{"formula": "KCN (potassium cyanide)", "sg": "R3m", "case": "compare: mixture", "xc": "LDA against the same mixture", "energy in LDA above the mixture of its competing phases [meV per atom]": 298}
{"formula": "TiRuP", "sg": "Pnma", "case": "NM calculation", "xc": "r2SCAN meta-GGA", "bulk modulus [GPa]": 232}
{"formula": "Y2SeS2", "sg": "Pnma", "xc": "HSE06 hybrid DFT", "calculated band gap [eV]": 1.34}
{"formula": "W2Mn2FeB5", "sg": "Cmcm", "xc": "r2SCAN meta-GGA", "largest atomic moment [μB]": 2.61, "magnetisation [T]": 0.92, "size of the spin polarisation at Fermi level [%]": 18, "lead of parallel spins over the best other order [meV per magnetic atom]": 10.5}
{"formula": "V2(BO3)(CO3)", "sg": "P2/c", "xc": "r2SCAN meta-GGA", "largest atomic moment [μB]": 2.10, "magnetisation [T]": 0.00, "lead of parallel spins over the best other order [meV per magnetic atom]": -2}
{"formula": "Si3ON3H", "sg": "Cc", "xc": "r2SCAN meta-GGA", "energy of formation [eV/atom]": -1.40}
{"formula": "CoThBr6", "sg": "R3", "case": "bands: r2scan", "xc": "constrained RPA (on r2SCAN's bands without spin)", "repulsion U in the frontier d bands by constrained RPA [eV]": 4.1, "Hund's coupling J in the frontier d bands by constrained RPA [eV]": 0.50, "ratio U/W of the frontier d bands by constrained RPA": 2.67, "ratio of the cost of moving an electron between two ions to its orbitals' spread by hopping": 20.76}
{"formula": "Ti6Nb7Mo3Cu2", "sg": "P4mm", "xc": "r2SCAN meta-GGA", "density [g/cm³]": 7.59, "energy above competing phases [meV/atom]": 51, "cohesive energy [eV/atom]": 5.47, "states at Fermi level [per eV per atom]": 1.32}
{"formula": "IrPS", "sg": "Pca2_1", "xc": "r2SCAN meta-GGA", "density [g/cm³]": 9.30, "energy above competing phases [meV/atom]": -212, "cohesive energy [eV/atom]": 5.37, "expt.": "IrPS (pyrite type): density 9.4 g/cm³ (298 K, X-ray density)"}
{"formula": "CsAlTi2O6", "sg": "Immm", "xc": "r2SCAN+rVV10", "calculated band gap [eV]": 3.54}
{"formula": "NiNbSe2", "sg": "Pmna", "xc": "r2SCAN+rVV10", "net moment [μB/atom]": 0.00}
{"formula": "MnCoAs", "sg": "Pnma", "xc": "r2SCAN meta-GGA", "energy of formation [eV/atom]": -0.25}